Computed values

unsupported 5-cation-layer ZrO₂ (111) slab cleaved from the centrosymmetric orthorhombic Pbcn phase, HF adsorbed on both surfaces at 1 per 48 Å² each, indexed to lattice parameters 5.0, 5.6 and 5.2 Å; r2SCAN+rVV10 (remark: not checked against measurements; the Pbcn crystal isn't quite a minimum; it may have no barrier to the lower form; sensitive to the arrangement of H; only metastable; the k-mesh can miss a band edge); ionisation energy (mean of both faces): 7.69 eV; electron affinity (mean of both faces): 2.89 eV; computed band gap (counting any surface states): 4.8 eV
a free-standing (010) film of 3 cation layers cut from monoclinic (P21/c) Hf0.5Zr0.5O2, Hf and Zr in alternate planes, bare; HSE06 on r2SCAN+rVV10 geometries (remark: not checked against measurements; it may have no barrier to the lower form; only metastable; the k-mesh can miss a band edge); ionisation energy (face with the higher vacuum level): 8.36 eV; ionisation energy (face with the lower vacuum level): 8.03 eV; electron affinity (face with the higher vacuum level): 3.21 eV; electron affinity (face with the lower vacuum level): 2.87 eV; computed band gap (counting any surface states): 5.2 eV